Simulation summary

tetragonal Ga₂Te₃ (I4₁md, #109)
functional: LDA
volume: 34 Å³/atom